First-principles data

According to DFT (r2SCAN), Sc12Fe6Ga (Im-3, cubic) has an interstitial electron count per f.u. of 0.25.